| compound | symmetry | system | method | remark | result |
|---|---|---|---|---|---|
| SrCa3Ag6In2 | Pm, #6 | - | r2SCAN | - | mean atomic volume 24.7 A^3/atom |
| AgRhS2 | R3m, #160 | - | SevenNet-l3i5 (machine-learned potential) | - | formation energy from the elements -0.28 eV atom⁻¹ |
| scandium sesquiselenide | P-3m1, #164 | - | PET-MAD-S 1.6+D3(BJ) (machine-learned potential) | - | elastic stiffness constant C44 8.87 GPa; VRH Poisson's ratio 0.274 |
| Heusler YAu2In | Fm-3m | - | HSE06 | - | wavenumber of the lowest-lying optical phonon at the Brillouin zone centre (negative if imaginary) 66.02 cm⁻¹ |
| Sn2GeSi9 | P3m1, #156 | uniaxial strain ε = -1.2% along [0001] | r2SCAN-L | - | D(E) averaged from about 0.4 eV below to about 0.4 eV above EF 0.100 states/eV per atom; energy relative to the unstrained structure 2.009 meV atom⁻¹; uniaxial stress σ (positive in tension) -2.071 GPa |
| PbNbP2O8 | C2/m, #12 | - | HSE06 | doubtful: a missing or small moment may come from starting with too little spin, or none | D(E) averaged from about 0.4 eV below to about 0.4 eV above EF 0.173 states/eV per atom |
| Ca3W2O9 | R-3m, #166 | - | PBEsol | - | calculated band gap 2.29 eV |
| CaAuZn2Ge | I4mm, #107 | - | HISS | - | D(E) averaged from about 0.2 eV below to about 0.2 eV above EF 0.254 states/eV per atom |
| SnGe5Si2 | P3m1 | - | GFN1-xTB (tight binding) | - | D(E) averaged from about 0.2 eV below to about 0.2 eV above EF 0.083 states/eV per atom |
| Al5Bi3Se3 | Pmm2, #25 | - | PBEsol | - | formation energy from the elements -0.25 eV atom⁻¹ |
| Ca2CuNi2 | Immm | - | PET-OMat-S (machine-learned potential) | without LO-TO splitting | highest phonon wavenumber at q = 0 (without LO–TO splitting) 247 cm⁻¹ |
| TiAg2 | P4/nmm | - | HSE06 | - | calculated band gap 0.00 eV |
| In2Ga2S5Se | C2, #5 | uniaxial strain ε = -4.5% along [100] | HSE06 | - | calculated minimum direct band gap 1.147 eV; energy relative to the unstrained structure 12.61 meV atom⁻¹; uniaxial stress σ (positive in tension) -4.517 GPa |
| Cd5SeTe4 | I-4m2 | - | Stillinger-Weber (force field) | - | Hill shear modulus 21.51 GPa; Young's modulus (Voigt–Reuss–Hill average) 55.60 GPa; elastic stiffness constant C11 75.19 GPa; elastic stiffness constant C12 25.02 GPa; elastic stiffness constant C13 33.39 GPa; elastic stiffness constant C33 67.29 GPa |
| BeHgZn2S4 | R3m, #160 | uniaxial strain ε = -0.75% along [1-100] | r2SCAN | without LO-TO splitting | highest phonon wavenumber at q = 0 (without LO–TO splitting) 598 cm⁻¹ |
| BaVN3 | Cmcm, #63 | P = 8 GPa | r2SCAN | - | wavenumber of the lowest-lying optical phonon at the Brillouin zone centre (negative if imaginary) -398.0 cm⁻¹ |